First-principles data

Compound; Space group; Functional; Remark; Result; observed
CdAlSbTe; Pmm2; r2SCAN meta-GGA; -; formation energy -0.40 eV/atom; -
Zr2AlC MAX phase; P63/mmc; r2SCAN meta-GGA; -; volume 17.4 Å³/atom; -
Na5H(OH)4; C2; r2SCAN meta-GGA; -; "largest coupling of a longitudinal thickness vibration 4.7 %; largest longitudinal piezoelectric strain coefficient 11.9 pC/N; largest longitudinal piezoelectric stress coefficient 0.46 C/m²; largest transverse coefficient e31,f of a clamped film 0.45 C/m²; largest longitudinal piezoelectric voltage coefficient 159.9 mV m/N; largest harvesting figure e31,f²/ε 2.8 GPa"; -
Th3P4-type Tb₃S₄; -; r2SCAN meta-GGA; -; volume 20.6 Å³/atom; -
WS4; Cm; r²SCAN+D4; -; volume 20.9 Å³/atom; -
HB₄O₅F₃; P1; HSE06 hybrid DFT; -; calculated least direct gap 9.66 eV; -
Ag₃TeI; Cc; r²SCAN+rVV10; -; "density 7.28 g/cm³; energy above competing phases 40 meV/atom; cohesive energy 2.81 eV/atom"; -
hexagonal Li2O2; P63/mmc; r2SCAN meta-GGA; -; "density 2.39 g/cm³; energy above competing phases -34 meV/atom; cohesive energy 3.74 eV/atom"; density = 2.363 g/cm³ (hexagonal)
Pb7GeS8; P213; r²SCAN+rVV10; -; magnetic moment 0.00 μB/atom; -
PaSiTe; I4/mmm; r²SCAN+rVV10; -; volume 24.1 Å³/atom; -
TiSn6F16; C2/c; r²SCAN+rVV10; -; static dielectric constant 22.2; -
ZnCd₆Tm₂; C2/m; r2SCAN meta-GGA; -; volume 21.4 Å³/atom; -
LuAuO2; R-3m; HSE06 hybrid DFT; without LO-TO splitting; highest zone-center phonon 670 cm-1; -
Zr2AuH2; I4/mmm; r2SCAN meta-GGA; -; "mean ε2 of the transitions between bands from 800 to 2500 nm 19.9; mean absorption of a small sphere in water from 700 to 1350 nm 8.9 μm² per μm³; mean absorption of a small sphere in water from 400 to 700 nm 19.1 μm² per μm³"; -
SbOF; P212121; G₀W₀@r²SCAN (with r²SCAN's spin-orbit coupling added); -; "calculated least direct gap by G0W0 with spin-orbit coupling 5.58 eV; calculated excess of the least direct gap over the band gap by G0W0 with spin-orbit coupling 0.02 eV"; -
double perovskite cesium sodium scandium chloride; Fm3̄m; HSE06+D3; -; magnetic moment 0.00 μB/atom; -